[PET-OMat-S+D3(BJ) (machine-learned potential)] cubic CaF₂ (calcium fluoride) in Fm-3m, (311) slab, film thickness 8.2 Å: surface energy γ = 1.2 J/m^2; vs lab value: CaF2 (Fm-3m): surface energy = 0.45 J/m² (298 K)
[PET-OMat-S (machine-learned potential)] hexagonal BiMg₅(10-10) surface in P-62m, film thickness 19.2 Å: surface energy γ = 0.6 J/m^2
[PBEsol] tetragonal PdZn₃(100) surface in I4/mmm, film thickness 7.5 Å: surface energy γ = 1.4 J/m^2
[r2SCAN+D3(BJ)-ATM] Hf2CuGe in P21/m, (010) surface, 5.6 Å film: surface energy γ = 2.3 J/m^2
[PBEsol] tetragonal GeRhZr₄(100) surface in I422, film thickness 13.1 Å: surface energy γ = 2.2 J/m^2
[EAM (force field)] tetragonal AgCu₇(100) surface in I4/mmm, film thickness 3.7 Å: surface energy γ = 1.3 J/m^2
[PET-OMAD-S (machine-learned potential)] cubic Ir₂Si(110) surface in Fm-3m, film thickness 11.9 Å: surface energy γ = 2.3 J/m^2
[r2SCAN] tetragonal As₂Pd₇Zr(100) surface in I4/mmm, film thickness 8.1 Å: surface energy γ = 1.3 J/m^2
[SevenNet-l3i5 (machine-learned potential)] Sr2Cu in C2/m, (010) surface, 4.3 Å film: surface energy γ = 0.4 J/m^2
[MEAM (force field)] orthorhombic Al₃Ni₅(100) surface in Pbam, film thickness 12.4 Å: surface energy γ = 1.9 J/m^2
[PBEsol] trigonal BiInSn(11-20) surface in P3m1, film thickness 8.5 Å: surface energy γ = 0.4 J/m^2
[LDA+U] BaCrO4 in Cmcm, (100) surface, 7.7 Å film (remark: doubtful: it includes the strain energy of another functional's geometry): surface energy γ = 0.3 J/m^2